DFT results

[DFT (r2SCAN)] Pb2BiTaO6 (No. 38), +3.38% shear strain between [001] and [100]: hole effective mass m_h* harmonically averaged over directions = 0.666 m_e, strain energy E_s = -0.300 meV/atom, τ_shear = -0.073 GPa
[DFT (PBEsol)] TiWO5 (Pmc21), +2.25% shear strain between [001] and [010] (remark: doubtful: the cell may not be fully relaxed): hole effective mass m_h* harmonically averaged over directions = 1.707 m_e
[DFT (PBEsol)] ScGaAl2N4 (P3m1), -0.5% biaxial strain in the (0001) plane: hole effective mass m_h* harmonically averaged over directions = 0.818 m_e, strain energy E_s = 0.665 meV/atom, mean biaxial stress (tension positive) = -1.745 GPa
[DFT (PBEsol)] BaCdSbF (P4/nmm) (remark: doubtful: the gap is so narrow that the bands may be inverted): hole effective mass m_h* harmonically averaged over directions = 0.304 m_e